First-principles data

With r2SCAN with semicore states, we obtain for an In atom (bonded to 5 O at 2.05 to 2.29 Å) in amorphous In-Ga-O with In:Ga = 2:1 (quenched structure 8, no defects) (remark: such values missed their lab check, which had only other elements; a learned potential made the glass) a ¹¹⁵In nuclear quadrupole coupling constant (C_Q) of -264 MHz.
Calculations on an In atom (bonded to 6 O; 3.96 Å from the defect) at an O vacancy holding one H (charge +1; as H on metal; the missing O was bonded to 1 Ga and 3 Zn; nearest metals Zn at 1.8 Å, Zn at 2.0 Å, Zn at 2.3 Å, Ga at 2.9 Å and Zn at 3.4 Å) in amorphous In-Ga-Zn oxide (In:Ga:Zn = 2:1:3) with HSE06 on r2SCAN geometries (remark: such values missed their lab check, which had only other elements; a learned potential made the glass) yield a ¹¹⁵In nuclear quadrupole coupling constant (C_Q) of 184 MHz.
Calculations on an In atom (bonded to 5 O; to 6 O without the defect; 2.79 Å from the defect) at an O vacancy (charge 0; the missing O was bonded to 3 In; nearest metals In at 1.5 Å, In at 2.3 Å, In at 2.8 Å, In at 3.8 Å and In at 3.9 Å) in amorphous InGaZnO_x (In/Ga/Zn molar ratio 4/1/1) with LAK on r2SCAN geometries (remark: such values missed their lab check, which had only other elements; a learned potential made the glass; includes a lasting rearrangement of the glass) yield a ¹¹⁵In nuclear quadrupole coupling constant (C_Q) of 249 MHz.
Calculations on an In atom (bonded to 5 O at 2.10 to 2.16 Å) in amorphous In-Zn-O with In:Zn = 2:1 (quenched structure 7, no defects) with LAK on r2SCAN geometries (remark: such values missed their lab check, which had only other elements; a learned potential made the glass) yield a ¹¹⁵In nuclear quadrupole coupling constant (C_Q) of -126 MHz.
With LAK on r2SCAN geometries, we obtain for an In atom (bonded to 5 O; 3.51 Å from the defect) at interstitial H (charge -1; as H on metal; nearest metals In at 1.8 Å, In at 1.9 Å, In at 3.0 Å, In at 3.5 Å and Zn at 3.6 Å) in amorphous In-Zn-O with In:Zn = 5:1 (remark: such values missed their lab check, which had only other elements; a learned potential made the glass; usually not the lowest form at this charge) a ¹¹⁵In nuclear quadrupole coupling constant (C_Q) of 220 MHz.
Calculations on an In atom (bonded to 5 O at 2.05 to 2.28 Å) in amorphous In-Ga-O with In:Ga = 1:2 (quenched structure 3, no defects) with LAK on r2SCAN geometries (remark: such values missed their lab check, which had only other elements; a learned potential made the glass) yield a ¹¹⁵In nuclear quadrupole coupling constant (C_Q) of -283 MHz.
With r2SCAN with semicore states, we obtain for an In atom (bonded to 6 O at 2.10 to 2.41 Å) in amorphous In-Ga-Zn oxide (In:Ga:Zn = 1:2:1) (defect-free, quenched sample 5) (remark: such values missed their lab check, which had only other elements; a learned potential made the glass) a ¹¹⁵In nuclear quadrupole coupling constant (C_Q) of -251 MHz.
With r2SCAN, we obtain for an In atom (bonded to 4 O and 1 H; to 5 O without the defect; 2.08 Å from the defect) at an O vacancy holding one H (charge +1; as H on metal; the missing O was bonded to 4 In; nearest metals In at 2.2 Å, In at 2.3 Å, In at 2.3 Å, In at 2.6 Å and In at 3.9 Å) in amorphous form of In2O3 (remark: such values missed their lab check, which had only other elements; a learned potential made the glass) a ¹¹⁵In nuclear quadrupole coupling constant (C_Q) of -248 MHz and an electric field gradient asymmetry parameter of 0.41.
With LAK on r2SCAN geometries, we obtain for an In atom (bonded to 5 O; 3.24 Å from the defect) at interstitial H (charge -1; as H on metal; nearest metals Zn at 1.7 Å, In at 1.9 Å, Zn at 2.5 Å, Ga at 2.9 Å and In at 3.2 Å) in amorphous InGaZnO_x (In/Ga/Zn molar ratio 5/1/3) (remark: such values missed their lab check, which had only other elements; a learned potential made the glass; usually not the lowest form at this charge) a ¹¹⁵In nuclear quadrupole coupling constant (C_Q) of -187 MHz.
Calculations on an In atom (with a share of the trapped electrons; neighbours O at 2.23, 2.27, 2.29 and 2.31 Å; nearest metal Zn at 2.93 Å; 1.93 Å from the defect) at an O vacancy with one H 2.3 Å away (charge -1; as H on metal; the missing O was bonded to 1 In and 3 Zn; the metals nearest to the vacant site are In at 1.9 Å, Zn at 2.0 Å, Zn at 2.2 Å, Zn at 2.2 Å and In at 3.0 Å) in amorphous In-Zn-O with In:Zn = 1:1 with LAK on r2SCAN geometries (remark: such values missed their lab check, which had only other elements; a learned potential made the glass; it may ionize in a larger cell; metals trap two of the electrons, and in HSE06 such forms are almost never as stable as charge +1) yield a ¹¹⁵In nuclear quadrupole coupling constant (C_Q) of -175 MHz and an electric field gradient asymmetry parameter of 0.28.
With LAK on r2SCAN geometries, we obtain for an In atom (bonded to 5 O at 2.10 to 2.12 Å) in amorphous In-Zn oxide (In:Zn = 1:3) (defect-free, quenched sample 5) (remark: such values missed their lab check, which had only other elements; a learned potential made the glass) a ¹¹⁵In nuclear quadrupole coupling constant (C_Q) of 175 MHz.
With r2SCAN with semicore states, we obtain for an In atom (bonded to 6 O at 2.07 to 2.48 Å) (the lower in coupling of 2 such) in amorphous In-Ga-Zn oxide (In:Ga:Zn = 10:1:1) (defect-free, quenched sample 6) (remark: such values missed their lab check, which had only other elements; a learned potential made the glass) a ¹¹⁵In nuclear quadrupole coupling constant (C_Q) of 179 MHz.
Calculations on an In atom (bonded to 5 O; 3.08 Å from the defect) at interstitial H (charge -1; as a hydroxyl; nearest metals Ga at 2.3 Å, In at 2.7 Å, In at 2.8 Å, In at 2.9 Å and In at 3.1 Å) in amorphous In-Ga-O with In:Ga = 3:1 with LAK on r2SCAN geometries (remark: such values missed their lab check, which had only other elements; a learned potential made the glass; metals trap two of the electrons, and in HSE06 such forms are almost never as stable as charge +1; includes a lasting rearrangement of the glass) yield a ¹¹⁵In nuclear quadrupole coupling constant (C_Q) of -312 MHz.
Calculations on an In atom (bonded to 6 O at 2.10 to 2.20 Å) in amorphous InGaZnO_x (In/Ga/Zn molar ratio 1/4/1) (quenched structure 3, no defects) with LAK on r2SCAN geometries (remark: such values missed their lab check, which had only other elements; a learned potential made the glass) yield a ¹¹⁵In nuclear quadrupole coupling constant (C_Q) of 85 MHz.
Calculations on an In atom (bonded to 6 O and 1 H; to 6 O without the defect; 1.94 Å from the defect) at interstitial H (charge -1; as H on metal; nearest metals Ga at 1.9 Å, In at 1.9 Å, Ga at 3.0 Å, Ga at 3.2 Å and Ga at 3.5 Å) in amorphous In-Ga oxide (In:Ga = 1:5) with LAK on r2SCAN geometries (remark: such values missed their lab check, which had only other elements; a learned potential made the glass; usually not the lowest form at this charge; the sign means little, as η is near 1) yield a ¹¹⁵In nuclear quadrupole coupling constant (C_Q) of -167 MHz.
With LAK on r2SCAN geometries, we obtain for an In atom (bonded to 4 O; to 5 O without the defect; 2.58 Å from the defect) at an O vacancy (charge +2; the missing O was bonded to 4 In; nearest metals In at 2.2 Å, In at 2.6 Å, In at 2.7 Å, In at 3.1 Å and In at 3.6 Å) in amorphous InGaZnO_x (In/Ga/Zn molar ratio 3/1/1) (remark: such values missed their lab check, which had only other elements; a learned potential made the glass) a ¹¹⁵In nuclear quadrupole coupling constant (C_Q) of 284 MHz.